Computed values

free-standing TiO₂(001) thin film (rutile, P42/mnm, 10 cation layers), 2×2 surface cell, 84 Å², top and bottom faces each with 4 substitutions of 2 F for one O | r²SCAN+rVV10 (remark: not checked against measurements; these methods wrongly put other TiO2 phases below rutile) | excess energy over bulk rutile (P42/mnm) and free HF and H₂O at 0 K: -7.1 meV per cation
the aqueous cleavage of the Si-O bond of SiF3-OGa(OH)2(H2O) (a cluster model of a silicate of Ga) by acid hydrolysis with H3O⁺, 3 further explicit waters, etchant at 1 mol/L, associative path | r²SCAN-D4/SMD//B3LYP-D4 (remark: this method missed its lab check; the metal has fewer neighbors than in many solids, so may react far more easily than its film; the metal may hold too few waters; forms with a further bridge, which can be much lower, were left out) | Gibbs free energy barrier at 25 °C (largest rise from the reactants or any preceding minimum): 31.7 kJ mol⁻¹ | decadic logarithm of the Eyring–Polanyi rate per bond in s⁻¹ at 25 °C with etchant at 1 mol dm⁻³: 7.2
reaction Hf(MeCp)2* → Hf(MeCp)* + (MeCp)* on Hf/N-terminated HfN(100) | harmonic transition-state theory on r²SCAN+rVV10//rev-vdW-DF2 (remark: the same calculation in rev-vdW-DF2 missed its lab check on barriers; only an estimate, as no saddle converged) | lg(k_fwd/s⁻¹) at 200 °C: 7.7 | lg(k_fwd/s⁻¹) at 300 °C: 8.7 | lg(k_fwd/s⁻¹) at 400 °C: 9.5 | log10 of the backward rate constant in site⁻¹ s⁻¹ at 300 °C and unit coverages: 8.0
gas-phase protolysis Ru(dmpd)2 + CH3OH → Ru(CH3O)(dmpd) + Hdmpd, Hdmpd: 2,4-dimethyl-1,3-pentadiene, dmpd: 2,4-dimethylpentadienyl | PBE0-D3(BJ)//ωB97X-D3(BJ) (remark: the same calculation in ωB97M-V missed its lab check on transition metals' reaction enthalpies) | ΔH_rxn at 298 K: 137.7 kJ mol⁻¹
CuAu-I GaAlAs₂, Sb incorporated on the Ga sublattice, ordered alloy | DD-RSH-CAM (remark: a charge may not be stable) | E_c − ε(0/-1): 0.02 eV
gallium zinc oxide (amorphous, 1 Ga per 1 Zn), O atom (bonded to 3 Ga; 2.66 Å from the defect) at an O vacancy (charge 0; the missing O was bonded to 2 Ga and 1 Zn; nearest metals Ga at 1.7 Å, Zn at 1.9 Å, Ga at 2.9 Å, Ga at 3.0 Å and Ga at 3.6 Å) | HSE06 on r²SCAN geometries (remark: such values missed their lab check; a learned potential made the glass; includes a lasting rearrangement of the glass) | ¹⁷O QCC (C_Q): 5.00 MHz
reaction SiHCl3* → SiHCl2* + Cl* on Si-terminated MnP-type RhSi(011) (axes b < a < c) precovered with 3.8 CH2CHCH2 per nm², simulation cell of 1.58 nm² in the surface plane | rev-vdW-DF2 (remark: this method missed its lab check on clean surfaces' barriers; the layer has a lower arrangement that the search missed; the layer rearranges into a higher form than its reference, and a lower one may exist; the clean surface's value is doubtful; the saddle is mainly another motion than the bond's breaking; it binds differently on the clean surface; further bonds break past the saddle) | transition-state energy relative to that on the clean surface, both referenced to the gas phase: 0.42 eV
TS1 (Al(OH)₂(H₂O)-OAl(OH)₂(H₂O) + HCl, Al–O cleavage, Al₂O₃ cluster model, aq.), 3 further explicit waters, etchant at 1 mol/L, its parts already together, a path on which the metal first binds the new group; at this point: Al-Cl forms and H transfer | B3LYP-D4/C-PCM | Al(central)–O(leaving) bond length: 1.829 Å | imaginary frequency (absolute value): 587 1/cm | r(Al–Cl, forming): 2.638 Å | forming bond–leaving group bond angle: 84 °
scandium on the hafnium site near the interface of a-HfO₂ on a-InGaZn₄O₇, 0.7 Å into amorphous HfO₂ from interface 1, site bonded to 5 O, E_F at the VBM of amorphous InGaZn₄O₇, vs hcp Sc and hcp Hf | HISS (remark: one site in one model; a hybrid's energy for a metal is a doubtful reference; not checked against measurements) | defect formation energy E_f for q = +1: -0.19 eV | defect formation energy E_f for q = 0: 1.96 eV | defect formation energy E_f for q = -1: 3.91 eV
zinc on the aluminum site near the interface of a-Al₂O₃ on a-InGaZn₄O₇, within a-Al₂O₃, 5.1 Å beyond interface 2, first shell of 5 O | hybrid DFT (HSE06) (remark: one site in one model; includes a wider rearrangement of the stack; involves a charge at which the stack's own anions bond to each other; not converged with the cell's size; this method missed its lab check) | effective U for charge state 0: -1.16 eV
Si dangling bond (backed by two O and one Si) with added S near the interface of SiO2 on Si(001) (model 2), at a depth of 0.9 Å in amorphous SiO₂ from interface 1 | hybrid DFT (HSE06) (remark: one site in one model; the defect moves or rebonds away from this site; the site was built around H, so may be tight; a lower structure may be missing; the passivant also bonds to other atoms; includes a wider rearrangement of the stack; not checked against measurements) | passivation reaction energy (negative if exothermic) exchanging atoms with orthorhombic S8 (Fermi level at mid-gap of Si): 0.00 eV | passivation ΔE (exothermic negative) for reaction with H₂S giving off H₂, Fermi level at gap center of silicon: 0.42 eV
F at a regular Si–Si bond near the interface of SiO₂ on relaxed (unstrained) Si₀.₂₅Ge₀.₇₅(001), distance from interface 2 into the Si₀.₂₅Ge₀.₇₅: 0.7 Å | hybrid DFT (HSE06) (remark: one site in one model; the passivant doesn't stay bonded at the defect; the defect moves or rebonds away from this site; this method missed its lab check) | +1/-1 trap level above the Si₀.₂₅Ge₀.₇₅ valence band edge: 0.14 eV
monoclinic ZrO2 [P21/c], As on O's site, on the O site with 4 Zr neighbours at a mean 2.21 Å, net spin 1 μB at charge +4 and 0 μB at charge +3 | DD-r²SCAN (remark: it has rearranged away from the named sites; one charge is never the lowest (negative U); the host also self-traps holes; such values missed their lab check) | vertical optical emission energy, defect to valence band, charge +3 before capture: 1.14 eV | E_opt (vertical), hole photoionization to the valence band from charge +4: 2.92 eV
amorphous In-Ga-Zn oxide (In:Ga:Zn = 3:1:2), O atom (bonded to 2 In, 1 Ga and 1 Zn; 3.56 Å from the defect) at an O vacancy (charge +2; the missing O was bonded to 4 In; nearest metals In at 2.3 Å, In at 2.4 Å, In at 2.5 Å, In at 2.6 Å and Ga at 3.5 Å) | DFT (r2SCAN) (remark: such values missed their lab check; a learned potential made the glass) | ¹⁷O QCC (C_Q): 2.89 MHz | asymmetry parameter η of the electric field gradient tensor: 0.56
hydroxylated monoclinic HfO2(-111), with 2.3 terminal OH and 2.3 bridging OH per nm², O atom (in C4H13N2OSn; bonded to H and Sn, and to Hf of the surface) of the adsorbed product of the step O-Sn(NMe2)3* + H2O → O-Sn(NMe2)2(OH)* + HNMe2 (earlier: Sn(NMe2)4 binds at O-H and loses NMe2 as HNMe2), coverage 0.76 per nm² | HSE06 ΔSCF on r²SCAN+rVV10 geometries (remark: not checked against measurements; the product may have lower forms) | ΔE_B(O 1s) relative to O bound to 2 H in H₂O(g): -2.48 eV
AlN, Zr–S defect pair (Zr_Al–S_N), charge +1, spin 1/2, about Cs symmetry, nucleus: Zr with 4 N at 2.04 to 2.42 Å and 1 S at 2.44 Å, part of the defect and with the most spin | hybrid DFT (HSE06) | local spin population from Voronoi analysis: 0.581 electrons | atomic s spin population ρ_s (PAW sphere): 0.038 electrons | l = 1 component of the spin population in the atom's PAW sphere: -0.002 electrons | d-projected spin magnetization within the atom's PAW sphere: 0.394 electrons | f-orbital spin population in the atom's PAW sphere: 0.001 electrons